First-principles data

Calculations on Bi$_{2}$Se$_{2}$S [R3m, rhombohedral] with r2SCAN+rVV10 yield a frequency of the highest phonon mode of 246 cm^-1, a highest longitudinal-optic mode frequency at the Brillouin zone centre of 246 cm^-1, an arithmetic mean of the phonon frequencies of 118 cm^-1, a Debye temperature θ$_{D}$ from the average phonon frequency of 226 K, a maximum phonon gap width Δω$_{max}$ of 0 cm^-1 and a zero-point vibrational energy of 21.9 meV/atom.
With DFT (r2SCAN), we obtain for antiperovskite Sc3AlC [Pm-3m] (remark: may be too low, without LO-TO splitting) a frequency of the highest phonon mode of 582 cm^-1.
Calculations on BaS$_{3}$ [P2$_{1}$2$_{1}$2, orthorhombic] with r2SCAN+rVV10 yield a frequency of the highest phonon mode of 463 cm^-1, a highest longitudinal-optic mode frequency at the Brillouin zone centre of 463 cm^-1, an arithmetic mean of the phonon frequencies of 182 cm^-1, a Debye temperature θ$_{D}$ from the average phonon frequency of 349 K, a maximum phonon gap width Δω$_{max}$ of 171 cm^-1 and a zero-point vibrational energy of 33.8 meV/atom.
With r2SCAN+U+rVV10, we obtain for C4H6Mn2O6 [P21/c] a frequency of the highest phonon mode of 3796 cm^-1, a highest longitudinal-optic mode frequency at the Brillouin zone centre of 3796 cm^-1, an arithmetic mean of the phonon frequencies of 918 cm^-1, a Debye temperature θ$_{D}$ from the average phonon frequency of 1761 K, a maximum phonon gap width Δω$_{max}$ of 1378 cm^-1 and a zero-point vibrational energy of 170.8 meV/atom.